DFT results

With HSE06, we obtain for a V$_\text{C}^{0}$ center in Sc$_3$C$_2$ (P-3m1, #164) (35-atom supercell, C-rich conditions) (remark: doubtful: it includes the strain energy of another functional's geometry) a defect formation energy of 0.61 eV.
Calculations on a Hg$_\text{Zn}^{0}$ center (site 4 of 5) in Hg$_3$Zn$_5$S$_4$Se$_4$ (Pm, #6) (32-atom cell, μ$_i$ = μ$_i$(pure element)) with PET-OMAD-S+D3(BJ) (machine-learned potential) yield a defect formation energy of 1.11 eV.
With BEEF-vdW, we obtain for an Al$_\text{Fe}^{0}$ center (next to 1 Al, 9 Fe and 4 Ga) in Fe$_6$Ga$_2$Al (C2/m, #12) (27-atom cell, μ$_i$ = μ$_i$(pure element)) (remark: doubtful: it includes the strain energy of another functional's geometry) a defect formation energy of 0.01 eV.
Calculations on a W$_\text{Mo}^{0}$ center in ordered W$_{0.875}$Mo$_{0.125}$ (Im-3m, #229) (32-atom supercell, Mo-rich conditions) with PBEsol yield a defect formation energy of 0.02 eV.
With MACE-MPA-0 (machine-learned potential), we obtain for a P$_\text{Ga}^{0}$ center (site 1 of 4) in In$_3$Ga$_4$P$_7$ (R3m, #160) (42-atom cell, μ$_i$ = μ$_i$(pure element)) a defect formation energy of 2.08 eV.
Calculations on a La$_\text{i}^{0}$ center in La$_8$As$_5$S$_3$ (R-3m, #166) (32-atom cell, μ$_i$ = μ$_i$(pure element)) with PBEsol (remark: doubtful) yield a defect formation energy of 3.60 eV.
With r2SCAN, we obtain for a Zn$_\text{i}^{0}$ center in ordered Hg$_{0.2}$Zn$_{0.8}$S (I-4, #82) (40-atom cell, μ$_i$ = μ$_i$(pure element)) a defect formation energy of 2.42 eV.
With r2SCAN, we obtain for a V$_\text{In}^{0}$ center (site 3 of 4) in In$_7$As$_5$Sb$_2$ (Immm, #71) (28-atom cell, μ$_i$ = μ$_i$(pure element)) a defect formation energy of 1.73 eV.